First-principles data

| Crystal | Space group | Method | E_f [eV atom⁻¹] |
|---|---|---|---|
| Ba2Sb2O5 | P21/m | HSE06 | -2.13 |
| CuTe7Se8O32 | No. 1 | r²SCAN | -0.86 |
| Ba24W7O42(SO6) | No. 225 | r²SCAN | -2.76 |
| ZnBeTe2 | I-42d | r²SCAN | -0.51 |
| GdZnIn | No. 194 | r²SCAN | -0.53 |
| Mo2O2(PO4)(P2O7) | No. 14 | r2SCAN+U | -2.22 |
| Cs2KBi2Br9 | No. 164 | r2SCAN+rVV10 | -1.38 |
| Mg3Ta2Al18 | Fd-3m | r²SCAN | -0.14 |
| HoCrO4 | I41/amd | r2SCAN+U | -2.82 |
| InGeTe | R-3m | r2SCANh | -0.30 |
| NiOsSb6 | C2/m | r2SCAN+rVV10 | -0.12 |
| In31PSe32S16 | No. 8 | HSEsol | -0.57 |